First-principles data

amorphous SiO₂ surface bearing 4.1 OH groups per nm², tetrakis(dimethylamido)zirconium adsorbed on a full inhibitor layer of bis(dimethylamino)dimethylsilane (bound by SiMe2(NMe2)2 + H* → SiC4H12N* + C2H7N; 2.1 per nm²), less one molecule per cell,, in-plane cell area 1.45 nm² by transition-state theory on r2SCAN+rVV10 (remark: not checked against measurements; one patch of a glass that a learned potential made; the reference layer relaxed to a lower form; the slab has a lower form; with estimated vibrations) => Arrhenius E_des for intact molecular desorption at 250 °C 0.66 eV, log10 of the pre-exponential factor for molecular desorption in s⁻¹ at 250 °C 19.0, common logarithm of k_des in s⁻¹ for the molecularly adsorbed species leaving intact at 150 °C 11.1, common logarithm of k_des in s⁻¹ for the molecularly adsorbed species leaving intact at 250 °C 12.6
InGaZnO₄ in a low-density amorphous state at 5.53 g/cm³, Ga atom (bonded to 4 O; 2.64 Å from the defect) at interstitial H (charge -1; as H on metal; nearest metals Ga at 1.6 Å, In at 2.5 Å, In at 2.5 Å, Zn at 2.6 Å and Ga at 2.6 Å) by r2SCAN (remark: such values missed their lab check; a learned potential made the glass; usually not the lowest form at this charge) => quadrupole interaction constant C_Q of the ⁷¹Ga nucleus 19.3 MHz, quadrupolar asymmetry parameter η_Q 0.88